Q: What does r²SCAN give for Ca3CuN2O [P4/mmm]?
A: The ΔHf is -1.4 eV per atom.

Q: What does SevenNet-0+D3(BJ) (machine-learned potential) give for wolframite-type GaTaO4 [P2/c]?
A: The ΔHf is -2.5 eV per atom.

Task: estimate the rSCAN result for Nb2Cr3Mo [R-3m] (remark: doubtful: it includes the strain energy of another functional's geometry).
Answer: ΔHf 0.2 eV per atom

Task: estimate the HSE06 result for ordered MgHf0.5Ti1.5O5 [Cm].
Answer: ΔHf -3.2 eV per atom

Q: What does PET-OMat-S (machine-learned potential) give for ordered Mg0.875Zn0.125Se0.125Te0.875 [Pmm2]?
A: The ΔHf is -0.9 eV per atom.

Q: What does HSE06 give for HfAgZn [P-62m] (remark: doubtful: it includes the strain energy of another functional's geometry)?
A: The ΔHf is 0.0 eV per atom.

Q: What does r²SCAN give for MgGa2GeN4 [I-42m]?
A: The ΔHf is -0.7 eV per atom.

Q: What does r²SCAN give for AgCd2AlTe4 [I-42m]?
A: The ΔHf is -0.5 eV per atom.

Task: estimate the r²SCAN result for Mg2NiCu [Fm-3m].
Answer: ΔHf -0.1 eV per atom

Task: estimate the N12 result for Nb2Fe [I4/mmm] (remark: doubtful: it includes the strain energy of another functional's geometry).
Answer: ΔHf 0.0 eV per atom

Task: estimate the r²SCAN result for SrMgPt2Zn [I-4m2].
Answer: ΔHf -0.8 eV per atom

Q: What does PBEsol give for Mg2CdHf3N6 [P31m]?
A: The ΔHf is -1.2 eV per atom.